At the r²SCAN+rVV10 level, a surface Hf atom (bonded to 4 O, and to 2 Cl of the adsorbate; 0.8 Å below the adsorbate-free surface's top heavy atom) beside intact adsorbed BCl3 on bare monoclinic HfO2(001) (coverage 0.95 per nm²) (remark: the surface is metastable, as it has a lower form; at best metastable, as a reacted form is lower; a bond of the surface opens) shows a shortest bond length Hf-O of 1.90 Å, a longest bond length Hf-O of 2.18 Å, a shortest bond length Hf-Cl (to the adsorbate) of 2.72 Å and a longest bond length Hf-Cl (to the adsorbate) of 2.79 Å.